Simulation summary

We ran TASK on r2SCAN+rVV10 geometries on N-doped γ-InSe (space group R3m), 2% N on the Se sublattice, 3.4×10²⁰ cm⁻³ (bulk layered crystal, periodic array of neutral dopants, site beside 3 In (in its layer's lower half, along z), at the undoped r2SCAN+rVV10 lattice, site symmetry 3m, no spin-orbit coupling) (remark: not checked against measurements; another form is close in energy, and other methods may prefer it; its carriers are neither clearly free nor bound; the valence band edge is ill-defined) and found that its calculated mean energy of the minority-spin impurity band in the gap (above the valence band edge) is 0.14 eV, its calculated bottom of the minority-spin impurity band in the gap (above the valence band edge) is 0.09 eV, its calculated top of the minority-spin impurity band in the gap (above the valence band edge) is 0.22 eV, its filling of the minority-spin impurity band in the gap is 2 %, its share on N of the minority-spin impurity band in the gap is 36 % and its share on N's neighbors of the minority-spin impurity band in the gap is 9 %.